{"formula": "Ba₄WN₄Cl₂", "sg": "P2₁/m, No. 11", "xc": "r2SCAN+rVV10 shifted to the HSE06 gap", "refractive index nb at 589 nm": 2.14, "RI at 589 nm (vibration direction 20° from a)": 2.15, "589 nm refractive index for polarization 30° off the c-axis": 2.18}
{"formula": "CaNiP₄O₁₂", "sg": "C2/c, No. 15", "xc": "r2SCAN+U shifted to the HSE06 gap", "RI at 589 nm (vibration direction 45° from a)": 1.60, "refractive index nb at 589 nm": 1.61, "589 nm refractive index for polarization 17° off the c-axis": 1.62}
{"formula": "C6H4ClNO3", "sg": "P21/c", "xc": "r2SCAN+rVV10 shifted to the HSE06 gap", "RI at 589 nm (vibration direction 49° from a)": 1.53, "refractive index nb at 589 nm": 1.94, "589 nm refractive index for polarization 37° off the c-axis": 2.15}
{"formula": "TiWO₄", "sg": "P2/m, No. 10", "xc": "r2SCAN+U shifted to the HSE06 gap", "RI at 589 nm (vibration direction 37° from a)": 2.54, "589 nm refractive index for polarization 36° off the c-axis": 2.51, "refractive index n at 12° from [010] (λ = 589 nm)": 2.77}
{"formula": "Ba4InSbO8", "sg": "Cmmm", "xc": "r2SCAN shifted to the HSE06 gap", "refractive index for 589 nm light polarised parallel to the a-axis": 1.97, "refractive index nb at 589 nm": 2.01, "refractive index along the c axis at 589 nm": 1.97}
{"formula": "Na₂ThP₂", "sg": "P3̄m1, No. 164", "xc": "r2SCAN shifted to the HSE06 gap", "RI at 589 nm (polarization ⊥ c)": 3.90, "refractive index along the c axis at 589 nm": 3.17}
{"formula": "BaInGaF₆", "sg": "P3m1, No. 156", "xc": "r2SCAN shifted to the HSE06 gap", "RI at 589 nm (polarization ⊥ c)": 1.77, "refractive index along the c axis at 589 nm": 1.73}
{"formula": "ScSI", "sg": "Pmmn, No. 59", "xc": "r2SCAN+rVV10 shifted to the HSE06 gap", "refractive index for 589 nm light polarised parallel to the a-axis": 2.67, "refractive index nb at 589 nm": 2.54, "refractive index along the c axis at 589 nm": 2.47}
{"formula": "Li₂AgNpO₆", "sg": "C2/m, No. 12", "xc": "r2SCAN shifted to the HSE06 gap", "remark": "Its Ag is formally divalent, but has no moment here. Opposed spins weren't tried, and may lie lower and have a far wider gap, so this state and its values may be false", "RI at 589 nm (vibration direction 34° from a)": 2.31, "refractive index nb at 589 nm": 2.90, "589 nm refractive index for polarization 10° off the c-axis": 2.98}
{"formula": "NASICON-type AgHf₂(PO₄)₃", "xc": "r2SCAN shifted to the HSE06 gap", "RI at 589 nm (polarization ⊥ c)": 1.68, "refractive index along the c axis at 589 nm": 1.71}
{"formula": "K₃V₃O₈", "sg": "P3̄m1, No. 164", "xc": "r2SCAN+U shifted to the HSE06 gap", "RI at 589 nm (polarization ⊥ c)": 2.03, "refractive index along the c axis at 589 nm": 2.04}
{"formula": "K3Cd2OsO6", "sg": "C2/m", "xc": "r2SCAN shifted to the HSE06 gap", "refractive index n for 589 nm light polarised normal to (001)": 2.00, "refractive index for 589 nm light polarised parallel to the a-axis": 2.33, "refractive index nb at 589 nm": 2.55}
{"formula": "KMgGaF6", "sg": "Imma", "xc": "r2SCAN shifted to the HSE06 gap", "refractive index for 589 nm light polarised parallel to the a-axis": 1.38, "refractive index nb at 589 nm": 1.37, "refractive index along the c axis at 589 nm": 1.38}
{"formula": "inverse spinel CuGa₂O₄", "sg": "Imma, No. 74", "xc": "r2SCAN shifted to the HSE06 gap", "refractive index for 589 nm light polarised parallel to the a-axis": 2.07, "refractive index nb at 589 nm": 2.07, "refractive index along the c axis at 589 nm": 1.98}
{"formula": "SrRu(PO4)2", "sg": "C2/m", "xc": "r2SCAN shifted to the HSE06 gap", "refractive index along the c axis at 589 nm": 1.92, "refractive index nb at 589 nm": 2.00, "refractive index along a* (λ = 589 nm)": 2.03}
{"formula": "VCrAl", "sg": "C2/m, No. 12", "xc": "r2SCAN shifted to the HSE06 gap", "refractive index nb at 589 nm": 4.78, "RI at 589 nm (vibration direction 40° from a)": 5.47, "589 nm refractive index for polarization 22° off the c-axis": 6.25}